First-principles data

compound, space group, method, result
CdSnTeO6, P312, GGA-PBEsol, total (electronic + ionic) dielectric constant 11.5
BiCaNa, F-43m, GGA-PBEsol, softest optical mode frequency at q = 0 (negative if unstable) 138.7 1/cm; Δn (ne − no) 0.000